First-principles data

At the DFT (r2SCAN) level, Fr2K2Br3Cl (Pm) shows a mean interatomic distance between chlorine and its 6 nearest neighbouring atoms of 3.428 Å and a mean interatomic distance between bromine and its 6 nearest neighbouring atoms of 3.505 Å.